DFT results

Within hybrid DFT (HSE06), a nearest-neighbor H_i–Al_Hf pair in o-HfO2 (Pca21, orthorhombic) (charge -1, spin 1/2, about C1 symmetry, nucleus: O with 4 Hf at 2.10 to 2.27 Å, 2.27 Å from the atom with the most spin) (remark: this charge is never the stable one; the electron may be partly the host's own) is found to have a Fermi contact hyperfine coupling a_iso of ¹⁷O of -13.4 MHz, an anisotropic part b of the ¹⁷O hyperfine interaction (A∥ = a_iso + 2b) of -6.82 MHz, a spin-up minus spin-down electron count in the atom's Voronoi cell of 0.093 electrons, a net s-electron spin within the atom's projector augmented-wave sphere of 0.001 electrons and a l = 1 component of the spin population in the atom's PAW sphere of 0.024 electrons.
Within DD-PBE0 on HSE06 geometries, a nearest-neighbor v_Al–C_Al pair in α-Al2O3 (charge +3, spin 5/2, about C1 symmetry, nucleus: O with 4 Al at 1.87 to 1.98 Å, 9.23 Å from the atom with the most spin) is found to have a Fermi contact hyperfine coupling a_iso of ¹⁷O of -6.13 MHz, an anisotropic part b of the ¹⁷O hyperfine interaction (A∥ = a_iso + 2b) of -4.57 MHz, an e²qQ/h for ¹⁷O of 3.15 MHz and a spin-up minus spin-down electron count in the atom's Voronoi cell of 0.130 electrons.
Within hybrid DFT (HSE06), Ge on Zr's site next to Si on Zr's site in monoclinic ZrO2 (P21/c) (charge -1, spin 1/2, about C1 symmetry, nucleus: O with 1 Ge at 1.87 Å and 2 Zr at 2.09 to 2.13 Å, 1.87 Å from the atom with the most spin) (remark: this charge is never the stable one) is found to have a Fermi contact hyperfine coupling a_iso of ¹⁷O of -18.8 MHz, an anisotropic part b of the ¹⁷O hyperfine interaction (A∥ = a_iso + 2b) of -9.77 MHz, an e²qQ/h for ¹⁷O of -2.89 MHz, an EFG asymmetry (Vxx − Vyy)/Vzz of 0.67, a spin-up minus spin-down electron count in the atom's Voronoi cell of 0.056 electrons and a net s-electron spin within the atom's projector augmented-wave sphere of 0.002 electrons.